r²SCAN+U gives Sr2CrUO6 (space group P21/c) an average electron effective mass of 2.10 m_0.
r²SCAN+U predicts that Mo13O33 (space group P1, triclinic) has an average electron effective mass of 9.90 m_0.